DFT results

Formula, System, Functional, Remark, "Direct multiphonon-emission cross section for conduction-band electron capture at 300 K, q = +3 [cm²]"
m-hafnia, "Ta_i, spin state with total moment 0 μB for defect charge +3 and 1 μB for defect charge +2", r²SCAN + one-dimensional multiphonon theory with HSE06 coupling, "the spin is unsure; a lower electronic state was found; from an extrapolated curve; other routes probably dominate; such values missed their lab check badly, and real capture can be far faster", 2.5e-16